DFT results

- non-crystalline Ti72Al18N10, melt-quenched: DFT (PBEsol) (remark: one sample is partly crystalline; a learned potential made the glass) min. N–N NN distance 2.58 Å, shortest N–Al distance 1.96 Å, shortest N–Ti distance 1.96 Å, min. Al–Al NN distance 2.47 Å, shortest Al–Ti distance 2.52 Å, min. Ti–Ti NN distance 2.34 Å